DFT results

* TaHf₃CN₃ in Immm: DFT (r2SCAN) density 13.89 g/cm^3, average nearest-neighbor distance 2.238 Å, unit-cell edge length a 4.494 Å, lattice constant b 4.526 Å, unit-cell edge length c 9.059 Å, average of the 6 shortest interatomic distances from the Ta site 2.265 Å
* HgZnMgCl₆ in Cm: DFT (LDA) (remark: doubtful: it includes the strain energy of another functional's geometry) mixing energy relative to MgHg₂Cl₆ and MgZn₂Cl₆ in the C2/m structure 8.469 meV/atom
* TaRb₂FrO₄ in I4̄2m, (001) in-plane biaxial strain of +2%: r2SCAN+D3(BJ)-ATM volume 24.0 Å3/atom
* CdSr₂Ba in I4/mmm, at the lattice parameters of BaSr₂Zn: optB86b-vdW computed E_gap 0.00 eV
* SrCs₂S₂O₈ in R3̄m: mBJ (remark: doubtful) electron band mass 0.53 m₀
* AlGaBaSe₄ in P4/nbm, (001) in-plane biaxial strain of -0.75%: hybrid DFT (HSE06) (remark: without LO-TO splitting) maximum zone-center phonon frequency (no LO-TO splitting) 402 cm⁻¹
* TiMnTe4 in P-3m1, at 1 GPa: MS-B86bl density of states within about 0.2 eV of the Fermi energy 0.511 states/eV per atom, spin polarisation in the vicinity of the Fermi level 40.34 %, highest spin moment of any atom 3.327 μB
* TlAgGeBr₆ in P312: hybrid DFT (HSE06) (remark: without LO-TO splitting) maximum zone-center phonon frequency (no LO-TO splitting) 211 cm⁻¹